Calculated properties

At the r2SCAN+rVV10 level, SiTe (Cmc21) (at 300 K) shows a lattice thermal conductivity of 9.2 W m-1 K-1, a lattice thermal conductivity κ_pure of isotopically pure material of 9.7 W m-1 K-1, a lattice thermal conductivity of a polycrystal with 100 nm grains of 6.4 W m-1 K-1, a thermal diffusivity due to phonons of 7.2 mm²/s, an isochoric heat capacity per unit volume of 1.29 MJ/(m³ K) and a heat-capacity-weighted anharmonic phonon linewidth as a percentage of frequency of 0.79.